Calculated properties

| Compound | Functional | Remark | Result | experiment |
|---|---|---|---|---|
| a-P0.9La0.1O2.4/gallium nitride stack | r²SCAN | a learned potential made the glass | insulator density 2.411 g/cm³; insulator's optical permittivity 2.198 | - |
| Pmc2_1 ScAlN2(010) [wurtzite (10-10)]/Cmce potassium peroxide (110) | r²SCAN+rVV10 with HSE06 band edges | - | valence offset (film less substrate) 1.57 eV; conduction offset (film less substrate) 1.54 eV | - |
| F-43m aluminum arsenide (110)/F-43m gallium arsenide (110) | r²SCAN+rVV10 with dielectric-dependent hybrid r²SCAN band edges | this method missed its lab check | conduction offset (film less substrate) 0.21 eV | the interface of GaAs with AlAs: conduction band offset = 0.29 eV (AlAs's edge is the higher, 300 K) |
| a-ZrO2 covered by crystalline Al3W | r²SCAN with HSE06 band edges | a learned potential made the glass; doubtful | hole barrier 4.175 eV | - |
| 2D heterostructure tungsten sulfoselenide/palladium disulfide | r²SCAN+rVV10 with HSE06 band edges | this method failed a lab check: barrier for holes | hole barrier from the lower sheet into the upper -0.309 eV | - |
| P6_3/mmc lithium peroxide (11-20)/R3c lithium tantalate (11-20) | r²SCAN+rVV10 with HSE06 band edges | - | valence offset (film less substrate) 0.79 eV; conduction offset (film less substrate) -0.10 eV | - |
| NiAl(110) on AlF3(10−10) (rhombohedral trifluoride structure) | r²SCAN+rVV10 with HSE06 band edges | - | electron barrier 2.29 eV | - |
| P4_12_12 tellurium dioxide (100)/P4_2/mmc platinum(II) sulfide (112) | r²SCAN+rVV10 with HSE06 band edges | - | valence offset (film less substrate) -2.10 eV; conduction offset (film less substrate) 0.45 eV | - |
| P-3m1 BaMg2Sb2(0001)/P6_3/mmc lanthanum fluoride selenide (0001) | r²SCAN+rVV10 with HSE06 band edges | - | valence offset (film less substrate) 0.79 eV; conduction offset (film less substrate) -0.49 eV | - |
| I-42d silver aluminum selenide (101)/I-42d magnesium germanium arsenide (101), fit 2 | HSE | this method missed its lab check | valence offset (film less substrate) -0.82 eV; conduction offset (film less substrate) -0.04 eV | - |
| Pnma calcium stannate (001) on a P31c silicon nitride (10-10) substrate | r²SCAN+rVV10 | - | work of separation 3.94 J/m²; shortest distance across 1.66 Å; interface dipole -3.29 eV | - |
| Ta2Se/1L-ZrSe3 contact | r²SCAN+rVV10 | - | unrelaxed work of separation 0.424 J/m²; spacing 3.269 Å; work function of the contact 3.753 eV; change of vacuum level on adding the sheet 1.406 eV | - |
| nickel monoaluminide (110) in contact with baddeleyite-structured zirconia(001) | r²SCAN+rVV10 | - | spacing 1.54 Å | - |
| Fm-3m lead sulfide (110) on a P4_2/mnm manganese(II) fluoride (100) substrate | r²SCAN+rVV10 | - | work of separation 0.48 J/m²; shortest distance across 2.42 Å; interface dipole -1.41 eV | - |
| I4/mmm titanium hydride (112) on a F-43m TiPtSn(110) substrate | r²SCAN+rVV10 | - | shortest distance across 2.18 Å; interface dipole -1.33 eV | - |
| R-3m PtTe(0001) on Pm-3m NdHg(111) | r²SCAN+rVV10 | - | work of separation 1.71 J/m²; shortest distance across 2.91 Å; contact potential 2.18 eV | - |